Computed values

[HSE06 hybrid DFT] orthorhombic vanadium disilicide (Cmcm): theoretical band gap = 0.0 eV [measured: VSi2 (P6222): band gap = 0 eV (a metal, no gap)]
[MN15-L] tetragonal Ca5Se4Te (I4/m), -1% (001) biaxial strain: theoretical smallest direct gap = 2.813 eV
[HSE06 hybrid DFT] tetragonal Au2InAl3 (P-4m2) (remark: without LO-TO splitting): highest zone-center phonon frequency = 274 cm⁻¹
[PBEsol+DMFT] cubic Mn2CoGe (F-43m): largest lasting moment of a d shell in the paramagnet = 3.326 μB, largest instantaneous moment of a d shell = 3.528 μB